When cadmoselite (cadmium(II) selenide) is calculated with PBE+D4 (remark: without LO-TO splitting), the highest phonon wavenumber at q = 0 (without LO–TO splitting) is 185 cm^-1.
We ran DFT (PBE) on orthorhombic HgMgSeTe (space group Pmm2) and found that its hole eff. mass (directional harmonic avg.) is 0.134 m_e.
When orthorhombic Sn₆S₅Se (space group Amm2) (at 0.5 GPa) is calculated with HSE06 hybrid DFT, the theoretical E_g (direct) is 0.325 eV.
We ran r2SCAN meta-GGA on tetragonal ordered AlP₀.₂₅As₀.₇₅ (space group P4̄m2) and found that its hole eff. mass (directional harmonic avg.) is 0.289 m_e, its Hill shear modulus is 46.35 GPa, its Young's modulus E in the Hill approximation is 116.5 GPa, its elastic stiffness c11 is 150.7 GPa and its elastic stiffness c12 is 30.35 GPa.